DFT results

crystal & system & method & remark & mean core-level binding-energy shift ΔE_B of O 1s (4 sites bonded to 1 Ga and 3 Zn, zero at the O average of the defect-free film) [eV] & mean core-level binding-energy shift ΔE_B of O 1s (4 sites bonded to 2 In and 1 Ga, zero at the O average of the defect-free film) [eV] & mean O 1s binding energy of the 5 sites bound to 2 In, 1 Ga and 1 Zn minus that of all O atoms in the defect-free film [eV] & mean core-level binding-energy shift ΔE_B of O 1s (5 sites bonded to 2 In and 2 Zn, zero at the O average of the defect-free film) [eV] & mean O 1s binding energy of the 4 sites bound to 4 In minus that of all O atoms in the defect-free film [eV] & mean core-level binding-energy shift ΔE_B of O 1s (6 sites bonded to 1 In and 2 Ga, zero at the O average of the defect-free film) [eV] \\
\hline
low-density amorphous InGaZnO4 (5.53 g/cm³) & random atom, no defects introduced & LAK ΔSCF on r2SCAN geometries & not checked against measurements; a learned potential made the glass & 0.16 & -0.07 & 0.18 & -0.25 & -0.11 & 0.14 \\